Task: estimate the PET-OMAD-S (machine-learned potential) result for MgCdSeS in I41md.
Answer: compression modulus 71 GPa

Task: estimate the GGA-PBEsol result for Al7P3As3Sb in R3m.
Answer: lowest Γ-point phonon frequency excluding acoustic modes (imaginary reported as negative) 38.31 cm⁻¹, average κ_L at 300 K 24.65 W/(m K), κ_lat ⊥ c at 300 K 30.60 W/(m K), κ_ph ∥ c at 300 K 12.74 W/(m K) and isotropic average of the lattice thermal conductivity tensor at 300 K in the absence of isotopic disorder 24.77 W/(m K)

Q: What does r²SCAN give for ZrTaCoSi2 in F222?
A: The calculated bandgap energy is 0.00 eV.

Task: estimate the WC result for NiPd2Zn in Fm-3m (on the lattice of NiAu2Zn).
Answer: calculated bandgap energy 0.00 eV

Task: estimate the B1WC result for VRhSn in F-43m (using the TaRhSn cell parameters).
Answer: calculated bandgap energy 1.31 eV

Task: estimate the GGA-PBEsol result for LaLuNb2O8 in Cm.
Answer: formation enthalpy -3.12 eV atom⁻¹

Task: estimate the r²SCAN result for zinc-blende CuO (+2.4% uniaxial deformation along [110], cell otherwise fixed).
Answer: mean nearest-neighbour (NN) spacing 1.948 Å, shortest Cu–neighbor distance in the first coordination shell 1.948 Å and longest Cu–neighbour distance in the first coordination sphere 1.949 Å

Q: What does GGA-PBEsol give for Cs2CaGeCl6 in Fm-3m?
A: The volume is 29.9 Å³/atom.